Simulation summary

With r²SCAN+rVV10, we obtain for TiCl4 on the bare Ge(111) (2×2) adatom–rest-atom surface (coverage 0.60 per nm², reacted: split into TiCl3 (on Ge) and Cl (on Ge), 1 Ti-Cl bond opened) (remark: this method missed its lab check; other products may be lower) a reactive chemisorption energy, gas-phase reference (negative = exothermic) of -1.03 eV.
With DLPNO-CCSD(T)/CBS//B3LYP-D4 plus ωB97M-V/SMD solvation, we obtain for the aqueous cleavage of the Si-Cl bond of Si(SiH3)3-Cl (a cluster model of silicon after a halogen's etch) by HF (3 further explicit waters, etchant at 1 mol/L, associative path) (remark: this method missed its lab check; rough, as its top isn't a saddle; a lower path may exist) an activation free energy at 25 °C (largest rise from the reactants or any earlier minimum) of 74.3 kJ mol⁻¹ and a base-10 logarithm of the per-bond Eyring rate in s⁻¹ at 25 °C and an etchant concentration of 1 mol L⁻¹ of -0.2.
With ωB97M-V//ωB97X-D3(BJ), we obtain for the gas-phase dissociation TiCl(OH) → Ti(OH) + Cl (remark: not checked against measurements; a ground state's spin is unsure) a bond dissociation energy at 0 K of 5.20 eV.
Calculations on a Ga atom (neighbours O at 1.85, 1.88 and 1.93 Å; H at 1.64 Å; nearest metal Ga at 3.06 Å; 1.64 Å from the defect) at an O vacancy holding one H (charge +1; as H on metal; the missing O was bonded to 2 Ga and 1 Zn; nearest metals Ga at 1.9 Å, Ga at 2.0 Å, Ga at 3.2 Å, Ga at 3.3 Å and Zn at 3.5 Å) in amorphous gallium-zinc oxide (5:1 Ga:Zn) with r²SCAN ΔSCF (remark: not checked against measurements; a learned potential made the glass; without the cell's charged background, about 0.2 eV higher per unit of positive charge) yield a ΔEB(Ga 2p) with respect to the pristine-film Ga average of 0.05 eV.